crystal & case & method & remark & difference in average electron barrier height of the two interfaces (polarization up minus down) [eV] & energy difference between polarization states (up minus down) [J/m^2] \\
\hline
a shorted capacitor of polar (Pca21) Hf0.5Zr0.5O2 (111) between Ru(0001) electrodes & 6 cation planes thick, ordered alloy, hcp Ru strained to fit the film, abrupt single-domain model, polarization counted from cubic fluorite, with W in place of all the outermost cations and 1 O added for each outermost cation at its top interface & RPBE on r2SCAN+rVV10 geometries & not checked against measurements & -0.26 & -0.39 \\